Calculations on a 2D sheet of GaSe with r²SCAN yield an average nearest-neighbour interatomic distance of 2.442 Å, a z_max − z_min of the atomic positions of 5.215 Å, a lattice constant a of 3.770 Å, a b-axis length of 22.24 Å and a mean Se–neighbor distance (3 nearest neighbors) of 2.471 Å.
Calculations on Ge2NiTi(100) (#31) (5.8 Å thick film) with PBEsol yield an average nearest-neighbour interatomic distance of 2.481 Å, a film thickness measured between the outermost atomic centers of 4.332 Å and a minimum interatomic distance of 2.349 Å.
Calculations on the (10-10) surface of MgCdSe2 (P63mc) (7.5 Å film) with PBE yield an average nearest-neighbour interatomic distance of 2.543 Å, a film thickness measured between the outermost atomic centers of 7.029 Å and a minimum interatomic distance of 2.462 Å.
With PBEsol, we obtain for the (001) surface of BaLa2ZrO6 (P21/c) (12.0 Å film) an average nearest-neighbour interatomic distance of 2.148 Å, a film thickness measured between the outermost atomic centers of 10.59 Å and a minimum interatomic distance of 1.971 Å.
Calculations on BaGaPtZn(11-20) (#160) (4.4 Å thick film) with PBEsol yield an average nearest-neighbour interatomic distance of 2.664 Å, a film thickness measured between the outermost atomic centers of 2.904 Å and a minimum interatomic distance of 2.462 Å.
With PBEsol, we obtain for the (100) surface of MnAs (Pnma) (10.8 Å film) an average nearest-neighbour interatomic distance of 2.388 Å, a film thickness measured between the outermost atomic centers of 10.79 Å and a minimum interatomic distance of 2.344 Å.
Calculations on a 2D sheet of Hf2Se6Ti (#148) (2-layer slab) with PBE+D3(BJ) yield an average nearest-neighbour interatomic distance of 2.596 Å, a z_max − z_min of the atomic positions of 9.189 Å and a mean interlayer distance of 6.031 Å.
With PBEsol, we obtain for the (110) surface of rock-salt BaO (Fm-3m) (7.8 Å film) (remark: doubtful) an average nearest-neighbour interatomic distance of 2.495 Å.
With rVV10, we obtain for a 2D sheet of SnTaTe4 (#10) (1-layer) an average nearest-neighbour interatomic distance of 2.862 Å, a z_max − z_min of the atomic positions of 3.553 Å, a lattice constant a of 3.864 Å and a b-axis length of 7.471 Å.
With PBEsol, we obtain for the (10-11) surface of OsPt4 (R-3m) (4.8 Å film) an average nearest-neighbour interatomic distance of 2.551 Å, a film thickness measured between the outermost atomic centers of 3.040 Å and a minimum interatomic distance of 2.523 Å.
Calculations on a 2D sheet of rhombohedral GeSe (#160) (2-layer slab) with rev-vdW-DF2 yield an average nearest-neighbour interatomic distance of 2.555 Å and a z_max − z_min of the atomic positions of 5.962 Å.
With PBE, we obtain for the (100) surface of TiAl2 (Cmmm) (7.9 Å film) an average nearest-neighbour interatomic distance of 2.756 Å, a film thickness measured between the outermost atomic centers of 6.106 Å and a minimum interatomic distance of 2.734 Å.
With PBEsol, we obtain for CoRh(001) (#12) (7.9 Å thick film) an average nearest-neighbour interatomic distance of 2.488 Å, a film thickness measured between the outermost atomic centers of 6.229 Å and a minimum interatomic distance of 2.449 Å.
With PBE, we obtain for CoFe2Ni(110) (#47) (4.1 Å thick film) an average nearest-neighbour interatomic distance of 2.358 Å, a film thickness measured between the outermost atomic centers of 2.201 Å and a minimum interatomic distance of 2.342 Å.
With PBE, we obtain for Al2Ge2SrZr(010) (#44) (8.5 Å thick film) an average nearest-neighbour interatomic distance of 2.647 Å, a film thickness measured between the outermost atomic centers of 7.075 Å and a minimum interatomic distance of 2.410 Å.
Calculations on the (0001) facet of low quartz (O2Si) (9.2 Å thick film) with PBE yield an average nearest-neighbour interatomic distance of 1.599 Å, a film thickness measured between the outermost atomic centers of 8.423 Å and a minimum interatomic distance of 1.523 Å.
Calculations on the (11-20) surface of PtNi2CuAl6 (P3m1) (8.2 Å film) with r²SCAN yield an average nearest-neighbour interatomic distance of 2.419 Å, a film thickness measured between the outermost atomic centers of 6.444 Å and a minimum interatomic distance of 2.377 Å.
Calculations on a 2D sheet of O4WZn (#15) (3-layer slab) with rVV10 yield an average nearest-neighbour interatomic distance of 1.868 Å, a z_max − z_min of the atomic positions of 17.21 Å and a mean interlayer distance of 6.360 Å.
With PBE, we obtain for the (110) surface of Pb5S2Se3 (C2/m) (12.3 Å film) an average nearest-neighbour interatomic distance of 2.848 Å, a film thickness measured between the outermost atomic centers of 11.03 Å and a minimum interatomic distance of 2.668 Å.
Calculations on O2Ti-II(010) (5.5 Å thick film) with PBEsol yield an average nearest-neighbour interatomic distance of 1.828 Å, a film thickness measured between the outermost atomic centers of 4.316 Å and a minimum interatomic distance of 1.802 Å.
Calculations on C2NbTa(10-10) (#166) (3.7 Å thick film) with PBE yield an average nearest-neighbour interatomic distance of 2.103 Å, a film thickness measured between the outermost atomic centers of 2.316 Å and a minimum interatomic distance of 2.081 Å.
Calculations on a 2D sheet of CdI2-type I2Mg (#164) (4-layer slab) with r2SCAN+D3(BJ) yield an average nearest-neighbour interatomic distance of 2.916 Å, a z_max − z_min of the atomic positions of 23.97 Å and a mean interlayer distance of 6.877 Å.
Calculations on Al2CoNi(110) (#123) (6.0 Å thick film) with PBEsol yield an average nearest-neighbour interatomic distance of 2.420 Å, a film thickness measured between the outermost atomic centers of 4.196 Å and a minimum interatomic distance of 2.376 Å.
With rev-vdW-DF2, we obtain for a 2D sheet of GeSe2Sn (#11) (1-layer) an average nearest-neighbour interatomic distance of 2.630 Å, a z_max − z_min of the atomic positions of 8.430 Å, a lattice constant a of 4.056 Å and a b-axis length of 4.434 Å.